At the HSE06@PBE level, AlYO3 (11-20) [P3m1] (8.3-Å-thick slab) shows an electron affinity (EA) of 1.58 eV.
According to DFT-PBEsol, MgZn2O3 (010) [Imm2] (9.7-Å-thick slab) has an electron affinity (EA) of 4.46 eV.